First-principles data

crystal  space group  method  remark  result
Ba2Sr2Pt3  C2/m  r2SCAN meta-GGA  -  mean Bader charge (Ba) 1.19 e; mean Bader charge (Sr) 1.25 e; mean Bader charge (Pt) -1.63 e
tetragonal ScHfP2  I41/amd  r2SCAN meta-GGA  -  nearest neighbours (Hf–P) 2.63 Å; nearest neighbours (Sc–P) 2.63 Å
cubic C3H3MnNaO6  P213  r²SCAN+U+rVV10  -  elastic constant (C11) 36.6 GPa; elastic constant (C12) 5.7 GPa; elastic constant (C44) 8.4 GPa
orthorhombic YPd2Si  Pnma  r2SCAN meta-GGA  -  states at the Fermi level per eV per atom of its element (Y 4d) 0.49; states at the Fermi level per eV per atom of its element (Pd 4d) 0.16; states at the Fermi level per eV per atom of its element (Si 3p) 0.35
tetragonal Ir2VGa  P4/mmm  r2SCAN meta-GGA  -  calculated band gap with spin-orbit coupling 0.00 eV
tetragonal Y2Ir4CuGa3  P-4m2  r2SCAN meta-GGA  -  colour CIELAB (L*) 79; colour CIELAB (a*) 0.00; colour CIELAB (b*) 2; colour CIELAB (C*) 2
NbV2Ir  Ama2  r2SCAN meta-GGA  -  interband ε2 (3 eV) 17; interband ε2 (5 eV) 13
monoclinic AgMn2S4  P2/m  r2SCAN meta-GGA  -  elastic constant (C46) 3.2 GPa
Sr3Ga4Ge4  C2/m  r2SCAN meta-GGA  -  reflectance (450 nm) 50 %; reflectance (550 nm) 48 %; reflectance (633 nm) 49 %; reflectance (650 nm) 49 %
orthorhombic EuAl2Se4  Cccm  r²SCAN+rVV10  -  electron density of states mass 0.59 m_e; effective density of conduction states at 300 K 1.1e+19 per cm³; distance to the next conduction band of its spin 0.21 eV; distance to the conduction bottom of the other spin 0.26 eV; hole density of states mass 33 m_e; effective density of valence states at 300 K 4.8e+21 per cm³
monoclinic YAu6Al  C2/m  r2SCAN meta-GGA  -  states at the Fermi level per eV per atom of its element (Y 4d) 0.57; states at the Fermi level per eV per atom of its element (Au 5d) 0.073; states at the Fermi level per eV per atom of its element (Al 3p) 0.41
tetragonal ordered Ba0.2Ca0.8Mg  P4/mmm  r2SCAN meta-GGA  -  volume 33.2 Å³/atom
tetragonal VPdAu6  P4/mmm  r2SCAN meta-GGA  -  quadrupole coupling size (Pd) 36.7 MHz; highest NQR line (Pd) 11.0 MHz
monoclinic BiMnSnO6  Pc  r²SCAN+U  -  elastic constant (C44) 83.3 GPa; elastic constant (C55) 81.6 GPa; elastic constant (C66) 142 GPa; elastic constant (C15) 3.2 GPa; elastic constant (C25) 5.8 GPa; elastic constant (C35) -13.8 GPa
tetragonal La8Bi5As  I-4  r²SCAN+rVV10  -  nearest neighbours (La–As) 3.06 Å; nearest neighbours (La–Bi) 3.24 Å
Ti8C4ON3  R-3m  r2SCAN meta-GGA  -  volume 9.8 Å³/atom
hexagonal PaCu2Sn  P63/mmc  r2SCAN meta-GGA  -  formation energy -0.21 eV/atom
hexagonal CaIr3B2  P6/mmm  r2SCAN meta-GGA  -  permittivity at 633 nm (ε1) 12; permittivity at 633 nm (ε2) 12
trigonal Ba6Pd2Zn  P-31m  r2SCAN meta-GGA  metallic, and in good metals electrons carry most of the heat  bulk over shear modulus 2.08; longitudinal sound speed 2.49 km/s; transverse sound speed 1.35 km/s; mean sound speed 1.51 km/s; Debye temperature 124 K; minimum lattice thermal conductivity 0.22 W/(m K)
Sr3ZnRu2O9  P-3m1  r2SCAN meta-GGA  -  hole mass (in the ab plane) 2.9 m_e; hole mass (along c) 5.1 m_e
monoclinic Tl2In2SnI6  C2/m  r²SCAN+rVV10  -  electrons per atom (filled shells, Sn 5s) 2.0; band centre from the valence band top (filled shells, Sn 5s) -5.73 eV; electrons per atom (filled shells, Sn 5p) 1.6; electrons per atom (filled shells, I 5p) 5.2; band centre from the valence band top (filled shells, I 5p) -2.24 eV
tetragonal LaMg2Pd9  P4/mmm  r2SCAN meta-GGA  -  wavelength (dip in reflectance) 600 nm; reflectance (dip in reflectance) 48 %
rhombohedral K2Pd3Tl  R-3m  r2SCAN meta-GGA  -  colour CIELAB (L*) 76; colour CIELAB (a*) 1; colour CIELAB (b*) -2; colour CIELAB (C*) 3
orthorhombic Sr2Ga2O5  Pbca  r2SCAN meta-GGA  -  electron mass (along a) 0.37 m_e; electron mass (along c) 0.37 m_e; electron mass (along b) 0.38 m_e